Computed values

Calculations on the band of the bend of CH bonded to two C and Ru (mixed with the C-C stretch of CH bonded to two C and Ru; the 3rd highest in wavenumber of 6 such; 2 modes per cell) at the reacting site before the step O-Ru(C5H5)(CO)2* + H2O → O-Ru(OH)(CO)2* + CpH (earlier: RuCpEt(CO)2 binds at O-H and loses Et as C2H6) on α-cristobalite SiO2(101) surface with 4.9 single silanol groups per nm² (in-plane cell area of 1.6 nm²) with rev-vdW-DF2 (remark: not checked against measurements) yield an IIR per cell (E ⊥ surface) of 0.6 km/mol.